rock-salt BaTe (Fm-3m, #225), (110) surface, 12.5 Å film by PBE => ionisation energy 3.85 eV; vs observed: BaTe (cubic, Fm-3m): ionisation energy 4.8 eV (298 K, photoelectric threshold)
InS (P6<sub>3</sub>/mmc, #194), atomically thin sheet, 2 layers by PBE0@PBE => ionisation energy 6.92 eV
quartz (SiO<sub>2</sub>) (P3<sub>1</sub>21, #152), (0001) surface, 7.3 Å film by PBEsol => ionisation energy 8.51 eV; vs observed: SiO2 (amorphous): ionisation energy 9.4 eV
MgZnO2 (Pmn21), (100) surface, 5.0 Å film by PBE => ionisation energy 5.67 eV
wurtzite AlAs (P63mc), (10-10) surface, 3.5 Å film by r²SCAN => ionisation energy 5.91 eV; vs observed: AlAs (F-43m): ionisation energy 6 eV
SnSi<sub>2</sub>Ge<sub>3</sub> (I-4m2, #119), (100) surface, 8.1 Å film, hydrogen-capped by PBE => ionisation energy 4.41 eV
Ag2InGaSe4 (I-4), (100) surface, 9.0 Å film by r²SCAN => ionisation energy 5.84 eV
GeSb<sub>2</sub>Se<sub>2</sub>Te<sub>2</sub> (R-3m, #166), (10-11) surface, 10.6 Å film by r²SCAN+rVV10 => ionisation energy 4.63 eV
α-NaS (P-62m, #189), (10-10) surface, 11.1 Å film by PBE => ionisation energy 3.77 eV
CdSiAs<sub>2</sub>, (11-20)-oriented film, about 8 Å thick (on the ordered crystal's own axes), with Bi for the outermost As by HSEsol => ionisation energy 4.81 eV
As<sub>2</sub>Sb<sub>2</sub>Br<sub>3</sub>Cl<sub>3</sub>I<sub>6</sub>, atomically thin sheet by revPBE (remark: doubtful) => ionisation energy 6.66 eV
GaInAlN<sub>3</sub> (C2/m, #12), (100) surface, 7.5 Å film by LDA => ionisation energy 6.67 eV
Sc2CSe (R-3m), (11-20) surface, 3.5 Å film by PBE => ionisation energy 4.22 eV
InGaAlSb<sub>3</sub> (P3m1, #156), (11-20) surface, 6.6 Å film by PBEsol => ionisation energy 4.75 eV
beta-TaNO (P21/c), (001) surface, 7.7 Å film by PBE0@PBE => ionisation energy 7.94 eV
Sc<sub>2</sub>AlN<sub>3</sub> (I4/mmm, #139), (001) surface, 13.0 Å film by PBEsol => ionisation energy 3.10 eV
MnCdPI (P3m1, #156), (11-20) surface, 7.8 Å film by PBE (remark: doubtful: the cells may differ in a second way, such as a distortion that only some of them made, so their differences needn't come from the stated change) => ionisation energy 4.73 eV
KInTe2 (I4/mcm), (101) surface, 11.1 Å film by PBE => ionisation energy 4.44 eV
2H-WSSe (P63mc), sheet, 3 layers by r²SCAN+D3(BJ) (remark: doubtful) => ionisation energy 3.82 eV
H2CdO2 (P-3m1), sheet, 1 layer by r²SCAN => ionisation energy 4.66 eV
InAlPSb (R3m, #160), (11-20) surface, 4.3 Å film by r²SCAN+D3(BJ) => ionisation energy 5.55 eV
PtS<sub>2</sub>, atomically thin sheet by PBEsol => ionisation energy 6.35 eV
Ge<sub>2</sub>N<sub>2</sub>O (Cmc2<sub>1</sub>, #36), (110) surface, 9.8 Å film by PBEsol => ionisation energy 6.59 eV
GaAlBi<sub>2</sub> (P3m1, #156), (11-20) surface, 6.7 Å film by r²SCAN => ionisation energy 4.72 eV